An O atom (bonded to 3 In; 3.34 Å from the defect) at an O vacancy (charge +2; the missing O was bonded to 3 In; nearest metals In at 2.2 Å, In at 2.6 Å, In at 2.7 Å, In at 3.4 Å and In at 3.7 Å) in amorphous In2O3 was studied in HSE06 on r2SCAN geometries (remark: such values missed their lab check; a learned potential made the glass; includes a lasting rearrangement of the glass), where its C_Q(¹⁷O) equals 4.76 MHz.
an O dangling bond (backed by one Si) with F in place of the O near the interface of SiO2 on Si0.75Ge0.25(110) strained to Si (5.8 Å into the amorphous SiO2 from interface 1) was studied in HSE06 hybrid DFT (remark: one site in one model; not checked against measurements), where its passivation reaction energy (negative if exothermic) exchanging atoms with F2 molecules and O2 molecules (Fermi level at mid-gap of Si0.75Ge0.25) equals -2.74 eV.
Within scalar-relativistic r2SCAN, an isolated system of one neutral silicon atom and one neutral nickel atom (lowest electronic state found, positive if the Ni end is positive) is found to have a dipole moment at a separation of 0.5 Å of 1.60 D, a dipole moment at a separation of 0.6 Å of 2.30 D, a dipole moment at a separation of 0.7 Å of 4.06 D, a dipole moment at a separation of 0.8 Å of 3.94 D, a dipole moment at a separation of 0.9 Å of 3.09 D and a dipole moment at a separation of 1 Å of 2.33 D.
Within HSE06+rVV10 on r2SCAN+rVV10 geometries, Nb single atom on free-standing graphene with a V_C defect whose 3 nearest-neighbour atoms are substituted by N (remark: not checked against measurements; the saddle is unconfirmed; leaving the opening costs more) is found to have a barrier to cross the sheet from its landing position of 2.65 eV.
Within optB88-vdW//rev-vdW-DF2, BHBr2 on W(110) (remark: the same calculation in rev-vdW-DF2 missed its lab check on binding energies; some starts fell apart, so it may be short-lived) is found to have a ΔG of adsorption at 200 °C and a pressure of 10 Pa, harmonic adsorbate model of -1.39 eV, a ΔG of adsorption at 300 °C and a pressure of 10 Pa, harmonic adsorbate model of -1.12 eV and a ΔG of adsorption at 400 °C and a pressure of 10 Pa, harmonic adsorbate model of -0.86 eV.
Within CCSD(T)//ωB97X-D3(BJ), the gas-phase dissociative electron attachment e⁻ + SiCpH2 → SiH2 + Cp⁻ (remark: not checked against measurements) is found to have a thermochemical threshold E_th(0 K) of 0.23 eV.
orthorhombic antipolar Hf0.5Zr0.5O2 (space group No. 61, Pbca) containing yttrium on 12.5% and tantalum on 12.5% of its cation sites (stress-free, one quasi-random Hf12Zr12Y4Ta4O64 cell) was studied in DFT-LDA (remark: not checked against measurements), where its energy relative to the polar o-phase (Pca2_1) equals -14.3 meV per formula unit.
Within PBE0-D3(BJ), gaseous [Ga(nPr)3]2 is found to have a dipole moment of 0.02 D, an energy of the highest-lying occupied molecular orbital of -6.79 eV, a theoretical HOMO-LUMO separation of 6.46 eV, a ZPVE of 1473.2 kJ mol⁻¹, an entropy at 298 K and standard pressure of 842 J/(mol K) and a harmonic frequency of the strongest IR band of 3113 1/cm.
Within unimolecular rate theory on ωB97M-V//PBE0-D3(BJ), gaseous AlH(CH3)I (10 Pa in 100 Pa of N2) (remark: this method missed its lab check on main-group rates; faster routes may be missing) is found to have a log10 of the total first-order rate constant for one-step unimolecular decomposition, in s⁻¹, at 100 °C of -23.9, a log10 of the total first-order rate constant for one-step unimolecular decomposition, in s⁻¹, at 200 °C of -16.1, a log10 of the total first-order rate constant for one-step unimolecular decomposition, in s⁻¹, at 300 °C of -11.1, a log10 of the total first-order rate constant for one-step unimolecular decomposition, in s⁻¹, at 400 °C of -7.5 and a temperature where the summed rate of all one-step unimolecular decomposition channels equals 0.01 s⁻¹ of 645 °C.
A C atom (bonded to H and 2 N) of intact adsorbed imidazole on SiO2 (amorphous, 4.1 surface F per nm²) (coverage 0.69 per nm²) was studied in PBEsol ΔSCF on r2SCAN+rVV10 geometries (remark: its lab check passed, but had no case like this; one small patch, and a learned potential made the glass; the surface is metastable, as it has a lower form), where its carbon 1s ionisation energy referred to the adsorbate-free surface's vacuum level after calibration against a single measured line equals 293.26 eV.
A Ge atom (in GeH3; bonded to 3 H, and to 2 Ni of the surface) of reacted GeH4 (split into GeH3 (on Ni) and H (on Ni)) on bare NiAl(110) (coverage 1.08 per nm²) was studied in PBEsol ΔSCF on r2SCAN+rVV10 geometries (remark: not checked against measurements; a 3p hole stands in for the 3d one; other products may be lower), where its work-function-corrected Ge 3d5/2 binding energy shift vs. Ge with 4 bonded H neighbours in GeH4 vapour (Φ of the adsorbate-free surface added) equals -2.50 eV.
An O atom (bonded to 1 Ga and 2 Zn; 3.99 Å from the defect) at interstitial H (charge -1; as a hydroxyl; nearest metals Ga at 2.5 Å, Ga at 2.5 Å, Zn at 2.9 Å, Ga at 3.0 Å and Ga at 3.2 Å) in gallium zinc oxide (amorphous, 2 Ga per 1 Zn) was studied in r2SCAN meta-GGA (remark: such values missed their lab check; a learned potential made the glass; metals trap two of the electrons, and in HSE06 such forms are almost never as stable as charge +1; includes a lasting rearrangement of the glass), where its C_Q(¹⁷O) equals 5.07 MHz and its quadrupolar asymmetry equals 0.38.
the gas-phase reaction SiCl3(CH2CH2CH3) + Si(OOH)(OSiH3)3 → Si(OSiH3)3(OOSiCl2(CH2CH2CH3)) + HCl (second reactant: a molecular model of a hydroperoxide; surface modeled: silica) was studied in ωB97X-D3(BJ), where its 298 K reaction entropy at 1 bar equals -56.1 J/(mol K) and its ΔZPE_rxn equals -11.0 kJ mol⁻¹.
aluminum solute at the Σ9 (114)[1-10] coincidence-site-lattice symmetric tilt boundary in bcc molybdenum (one solute atom per 0.84 nm²) was studied in RPBE (remark: only its sign in r2SCAN was checked against measurements), where its Rice-Wang change in work of separation per solute atom, solute left in its as-cleaved position (negative if embrittling) equals -0.66 eV.
Within r2SCAN meta-GGA, an O vacancy near the interface of La-doped HfO2/SiO2 on Si(001) (1.8 Å into the amorphous HfO2 from interface 2, the first interface of SiO2 with HfO2, total charge +1, reaction: H in the O vacancy → the vacancy + H on a nearby anion) (remark: one path at one site in one model; the products have a lower arrangement; not checked against measurements) is found to have an E_TS − E_FS of 0.69 eV and a reaction energy of 2.45 eV.
Within RPBE ΔSCF on r2SCAN+rVV10 geometries, an S atom (bonded to H and C, and to Ir of the surface; donating an H bond to O) of intact adsorbed BuSH on (2×2) phase of fcc-site O on Ir(111) at 1/4 ML coverage (coverage 0.98 per nm²) (remark: not checked against measurements) is found to have a core-level S 2p3/2 binding-energy shift (relative to S bonded to H and C in gaseous BuSH, after adding the adsorbate-free surface's work function) of -0.16 eV.